Relaxed structures from a DFT study of the reaction Se (adatom) + Si (top layer) → Se (top layer) + Si (adatom) (an adatom's exchange into the top layer) on clean Si0.5Ge0.5(001)-2×1, strained to the lattice of Si (−2.0%)

They can include metastable forms and reference structures, such as a clean host or a free molecule. Learned potentials proposed many of the starting structures, and made any amorphous part.

A slab (Ge55H32SeSi57), relaxed in r2SCAN+rVV10 with the first 64 atoms held:
145
Lattice="15.3748 0 0 0 15.3748 0 0 0 25" pbc="T T F"
H 1.922 0.803 6.033
H 5.766 0.766 6
H 9.609 0.803 6.033
H 13.453 0.766 6
H 1.922 3.04 6.033
H 9.609 3.04 6.033
H 5.766 3.078 6
H 13.453 3.078 6
H 1.922 4.647 6.033
H 5.766 4.647 6.033
H 9.609 4.61 6
H 13.453 4.61 6
H 1.922 6.884 6.033
H 5.766 6.884 6.033
H 9.609 6.921 6
H 13.453 6.921 6
H 1.922 8.453 6
H 5.766 8.453 6
H 9.609 8.453 6
H 13.453 8.491 6.033
H 13.453 10.728 6.033
H 1.922 10.765 6
H 5.766 10.765 6
H 9.609 10.765 6
H 1.922 12.335 6.033
H 5.766 12.335 6.033
H 9.609 12.297 6
H 13.453 12.335 6.033
H 1.922 14.571 6.033
H 5.766 14.571 6.033
H 9.609 14.609 6
H 13.453 14.571 6.033
Si 1.922 1.922 7.018
Ge 5.766 1.922 7.018
Si 9.609 1.922 7.018
Ge 13.453 1.922 7.018
Si 1.922 5.766 7.018
Si 5.766 5.766 7.018
Ge 9.609 5.766 7.018
Ge 13.453 5.766 7.018
Ge 1.922 9.609 7.018
Ge 5.766 9.609 7.018
Ge 9.609 9.609 7.018
Si 13.453 9.609 7.018
Si 1.922 13.453 7.018
Si 5.766 13.453 7.018
Ge 9.609 13.453 7.018
Si 13.453 13.453 7.018
Si 0 1.922 8.424
Ge 3.844 1.922 8.424
Si 7.687 1.922 8.424
Ge 11.531 1.922 8.424
Ge 0 5.766 8.424
Si 3.844 5.766 8.424
Ge 7.687 5.766 8.424
Ge 11.531 5.766 8.424
Ge 0 9.609 8.424
Si 3.844 9.609 8.424
Si 7.687 9.609 8.424
Si 11.531 9.609 8.424
Ge 0 13.453 8.424
Ge 3.844 13.453 8.424
Si 7.687 13.453 8.424
Si 11.531 13.453 8.424
Si 7.7 0.01 9.817
Si 15.319 0.033 9.824
Ge 7.629 3.8 9.817
Ge 15.339 3.803 9.83
Si 3.881 3.864 9.784
Si 11.585 3.851 9.83
Ge 3.82 7.687 9.816
Ge 7.627 7.734 9.82
Ge 11.54 7.72 9.837
Si 15.355 7.696 9.809
Ge 3.881 11.504 9.83
Si 7.726 11.516 9.792
Si 11.564 11.525 9.789
Si 15.363 11.53 9.823
Ge 3.854 -0.001 9.881
Ge 11.55 15.344 9.874
Si 1.86 0.028 11.144
Ge 9.614 3.747 11.131
Ge 1.973 3.812 11.147
Si 1.865 7.714 11.144
Si 9.564 7.786 11.119
Si 1.911 11.514 11.117
Si 9.653 11.511 11.139
Si 9.592 0.021 11.219
Ge 5.813 0.006 11.337
Si 13.463 0.017 11.323
Ge 5.718 3.808 11.317
Si 13.452 3.788 11.273
Ge 5.724 7.684 11.336
Ge 13.492 7.739 11.292
Ge 5.841 11.533 11.285
Ge 13.465 11.542 11.297
Ge 9.441 5.814 12.347
Si 1.94 1.891 12.525
Ge 1.885 5.787 12.542
Si 1.917 9.629 12.462
Ge 1.917 13.447 12.494
Si 9.617 13.423 12.481
Si 9.628 1.917 12.637
Si 9.712 9.599 12.563
Si 13.417 1.934 12.731
Ge 13.557 5.726 12.658
Si 13.502 13.486 12.724
Ge 5.717 5.744 12.794
Ge 5.728 9.622 12.791
Si 13.496 9.629 12.776
Ge 5.806 13.431 12.817
Ge 5.785 1.913 12.864
Ge 11.397 5.756 13.665
Ge 0.052 1.863 14.027
Si 0.123 9.545 14
Si 7.794 9.609 14.024
Si 3.672 9.703 14.042
Ge 11.48 13.356 14.014
Si 3.712 1.997 14.076
Si 0.063 5.905 14.138
Si 3.754 13.279 14.08
Si 7.858 13.507 14.08
Si 0.061 13.574 14.075
Ge 7.851 1.938 14.211
Ge 11.518 2.145 14.249
Ge 7.713 5.546 14.174
Ge 3.737 5.624 14.213
Ge 11.54 9.621 14.201
Si 0.947 3.887 14.849
Si 8.63 7.602 14.792
Si 2.792 7.689 14.812
Si 8.821 11.532 14.834
Si 0.961 11.568 14.783
Ge 10.533 0.026 14.927
Ge 2.869 15.317 14.884
Si 10.962 7.451 15.21
Si 10.662 4.238 15.312
Si 0.566 7.767 15.524
Si 8.254 15.315 15.569
Ge 0.487 0.004 15.689
Ge 3.231 11.491 15.666
Ge 11.069 11.553 15.73
Ge 3.207 3.736 15.752
Ge 8.269 3.8 15.848
Se 11.368 5.901 16.947

A slab (Ge55H32SeSi57), relaxed in r2SCAN+rVV10 with the first 64 atoms held:
145
Lattice="15.3748 0 0 0 15.3748 0 0 0 25" pbc="T T F"
H 1.922 0.803 6.033
H 5.766 0.766 6
H 9.609 0.803 6.033
H 13.453 0.766 6
H 1.922 3.04 6.033
H 9.609 3.04 6.033
H 5.766 3.078 6
H 13.453 3.078 6
H 1.922 4.647 6.033
H 5.766 4.647 6.033
H 9.609 4.61 6
H 13.453 4.61 6
H 1.922 6.884 6.033
H 5.766 6.884 6.033
H 9.609 6.921 6
H 13.453 6.921 6
H 1.922 8.453 6
H 5.766 8.453 6
H 9.609 8.453 6
H 13.453 8.491 6.033
H 13.453 10.728 6.033
H 1.922 10.765 6
H 5.766 10.765 6
H 9.609 10.765 6
H 1.922 12.335 6.033
H 5.766 12.335 6.033
H 9.609 12.297 6
H 13.453 12.335 6.033
H 1.922 14.571 6.033
H 5.766 14.571 6.033
H 9.609 14.609 6
H 13.453 14.571 6.033
Si 1.922 1.922 7.018
Ge 5.766 1.922 7.018
Si 9.609 1.922 7.018
Ge 13.453 1.922 7.018
Si 1.922 5.766 7.018
Si 5.766 5.766 7.018
Ge 9.609 5.766 7.018
Ge 13.453 5.766 7.018
Ge 1.922 9.609 7.018
Ge 5.766 9.609 7.018
Ge 9.609 9.609 7.018
Si 13.453 9.609 7.018
Si 1.922 13.453 7.018
Si 5.766 13.453 7.018
Ge 9.609 13.453 7.018
Si 13.453 13.453 7.018
Si 0 1.922 8.424
Ge 3.844 1.922 8.424
Si 7.687 1.922 8.424
Ge 11.531 1.922 8.424
Ge 0 5.766 8.424
Si 3.844 5.766 8.424
Ge 7.687 5.766 8.424
Ge 11.531 5.766 8.424
Ge 0 9.609 8.424
Si 3.844 9.609 8.424
Si 7.687 9.609 8.424
Si 11.531 9.609 8.424
Ge 0 13.453 8.424
Ge 3.844 13.453 8.424
Si 7.687 13.453 8.424
Si 11.531 13.453 8.424
Si 7.666 0.001 9.789
Si 15.321 0.029 9.817
Ge 7.676 3.818 9.833
Si 11.604 3.842 9.821
Ge 15.328 3.81 9.834
Si 3.891 3.867 9.79
Ge 3.827 7.689 9.823
Si 15.363 7.686 9.831
Ge 3.883 11.502 9.837
Si 7.697 11.53 9.766
Si 11.558 11.535 9.771
Si 15.372 11.533 9.811
Ge 7.649 7.715 9.853
Ge 11.532 7.718 9.851
Ge 11.551 15.343 9.862
Ge 3.829 15.373 9.872
Ge 1.965 3.804 11.135
Si 1.908 11.497 11.119
Si 9.622 11.541 11.07
Si 9.56 15.356 11.149
Si 1.849 0.022 11.157
Ge 9.675 3.811 11.158
Si 1.88 7.708 11.17
Si 9.585 7.737 11.186
Si 13.47 0.002 11.306
Si 13.441 3.811 11.295
Ge 5.752 3.851 11.316
Ge 13.481 7.709 11.314
Ge 5.845 11.524 11.296
Ge 13.466 11.554 11.257
Ge 5.786 15.372 11.312
Ge 5.724 7.706 11.36
Si 1.927 1.894 12.53
Si 9.602 1.874 12.509
Ge 1.952 5.757 12.531
Ge 9.629 5.793 12.549
Si 1.945 9.63 12.491
Si 9.605 9.674 12.466
Ge 1.914 13.433 12.492
Si 9.592 13.421 12.452
Si 13.443 1.916 12.694
Si 13.468 9.647 12.716
Si 13.5 13.474 12.711
Ge 5.719 1.924 12.807
Ge 13.466 5.726 12.758
Ge 5.752 5.762 12.83
Ge 5.765 9.641 12.843
Ge 5.794 13.442 12.805
Si 0.079 9.662 13.972
Ge 11.46 9.712 14.017
Ge 11.47 13.296 13.984
Ge 0.044 1.841 14.053
Ge 7.793 1.794 14.099
Si 3.695 2.026 14.09
Ge 11.466 2.045 14.052
Si 0.082 5.764 14.081
Si 7.844 9.557 14.059
Si 3.691 9.751 14.069
Si 3.75 13.301 14.078
Si 7.842 13.547 14.06
Si 0.056 13.567 14.072
Ge 3.737 5.645 14.195
Ge 11.491 5.635 14.2
Ge 7.778 5.939 14.184
Si 10.55 7.693 14.823
Si 1.012 11.608 14.821
Si 8.733 11.553 14.82
Si 1.02 3.816 14.89
Ge 2.86 15.336 14.873
Ge 10.549 15.342 14.86
Ge 8.723 3.859 14.983
Si 0.793 7.741 15.085
Si 3.111 7.744 15.12
Si 8.351 7.816 15.599
Si 8.267 15.311 15.599
Si 11.03 3.788 15.685
Ge 3.276 11.528 15.699
Ge 11.015 11.523 15.702
Ge 0.483 15.357 15.693
Ge 3.275 3.765 15.783
Se 1.887 7.818 17.102

A slab (Ge55H32SeSi57), relaxed in r2SCAN+rVV10 with the first 64 atoms held:
145
Lattice="15.3748 0 0 0 15.3748 0 0 0 25" pbc="T T F"
H 1.922 0.803 6.033
H 5.766 0.766 6
H 9.609 0.803 6.033
H 13.453 0.766 6
H 1.922 3.04 6.033
H 9.609 3.04 6.033
H 5.766 3.078 6
H 13.453 3.078 6
H 1.922 4.647 6.033
H 5.766 4.647 6.033
H 9.609 4.61 6
H 13.453 4.61 6
H 1.922 6.884 6.033
H 5.766 6.884 6.033
H 9.609 6.921 6
H 13.453 6.921 6
H 1.922 8.453 6
H 5.766 8.453 6
H 9.609 8.453 6
H 13.453 8.491 6.033
H 13.453 10.728 6.033
H 1.922 10.765 6
H 5.766 10.765 6
H 9.609 10.765 6
H 1.922 12.335 6.033
H 5.766 12.335 6.033
H 9.609 12.297 6
H 13.453 12.335 6.033
H 1.922 14.571 6.033
H 5.766 14.571 6.033
H 9.609 14.609 6
H 13.453 14.571 6.033
Si 1.922 1.922 7.018
Ge 5.766 1.922 7.018
Si 9.609 1.922 7.018
Ge 13.453 1.922 7.018
Si 1.922 5.766 7.018
Si 5.766 5.766 7.018
Ge 9.609 5.766 7.018
Ge 13.453 5.766 7.018
Ge 1.922 9.609 7.018
Ge 5.766 9.609 7.018
Ge 9.609 9.609 7.018
Si 13.453 9.609 7.018
Si 1.922 13.453 7.018
Si 5.766 13.453 7.018
Ge 9.609 13.453 7.018
Si 13.453 13.453 7.018
Si 0 1.922 8.424
Ge 3.844 1.922 8.424
Si 7.687 1.922 8.424
Ge 11.531 1.922 8.424
Ge 0 5.766 8.424
Si 3.844 5.766 8.424
Ge 7.687 5.766 8.424
Ge 11.531 5.766 8.424
Ge 0 9.609 8.424
Si 3.844 9.609 8.424
Si 7.687 9.609 8.424
Si 11.531 9.609 8.424
Ge 0 13.453 8.424
Ge 3.844 13.453 8.424
Si 7.687 13.453 8.424
Si 11.531 13.453 8.424
Si 7.673 0.002 9.788
Si 15.334 0.027 9.83
Ge 7.674 3.819 9.836
Si 11.616 3.847 9.833
Ge 15.324 3.813 9.84
Si 3.88 3.875 9.805
Ge 3.839 7.686 9.809
Ge 7.665 7.715 9.842
Ge 11.508 7.709 9.83
Si 15.348 7.687 9.808
Si 0.001 11.533 9.813
Ge 3.877 11.501 9.842
Si 7.693 11.528 9.77
Si 11.544 11.542 9.758
Ge 11.57 15.338 9.874
Ge 3.82 15.372 9.883
Si 1.877 7.724 11.116
Si 1.909 11.527 11.139
Si 9.62 11.539 11.072
Si 9.568 15.354 11.148
Si 1.85 0.003 11.197
Ge 1.95 3.804 11.167
Ge 9.676 3.808 11.157
Si 9.586 7.739 11.194
Ge 13.449 11.584 11.225
Ge 5.747 3.845 11.326
Si 13.458 3.82 11.328
Ge 5.743 7.71 11.331
Ge 13.455 7.684 11.263
Ge 5.839 11.526 11.303
Ge 5.79 15.371 11.306
Si 13.493 15.355 11.333
Si 9.606 1.872 12.511
Ge 1.881 5.813 12.505
Ge 9.64 5.789 12.544
Si 1.971 9.617 12.451
Si 9.623 9.675 12.476
Si 9.593 13.42 12.451
Si 1.921 1.892 12.563
Si 13.428 9.636 12.59
Ge 1.867 13.426 12.56
Si 13.453 1.907 12.707
Ge 5.718 1.916 12.815
Ge 5.795 5.787 12.814
Ge 13.492 5.763 12.788
Ge 5.791 9.615 12.833
Ge 5.788 13.448 12.803
Si 13.537 13.447 12.762
Si 0.046 9.615 13.769
Ge 11.503 9.718 14.013
Si 3.691 9.752 14.009
Ge 11.475 13.29 13.978
Ge 0.036 1.808 14.094
Ge 7.796 1.784 14.103
Si 3.697 2.014 14.107
Ge 11.469 2.042 14.057
Ge 3.705 5.631 14.069
Si 7.859 9.55 14.065
Si 3.755 13.269 14.075
Si 7.841 13.537 14.052
Ge 11.496 5.645 14.196
Si 0.114 5.866 14.15
Ge 7.806 5.938 14.197
Si 0.086 13.39 14.176
Si 10.578 7.711 14.827
Si 8.74 11.549 14.821
Si 0.991 3.83 14.88
Ge 2.864 15.303 14.915
Ge 10.552 15.334 14.859
Ge 8.734 3.844 14.988
Si 0.881 11.376 15.216
Se 3.242 7.768 15.338
Si 0.778 7.881 15.258
Si 8.377 7.819 15.609
Si 8.269 15.297 15.596
Ge 3.254 3.816 15.741
Si 11.043 3.793 15.684
Ge 3.314 11.466 15.675
Ge 11.033 11.519 15.699
Ge 0.492 15.289 15.715
Si 14.93 9.66 16.142
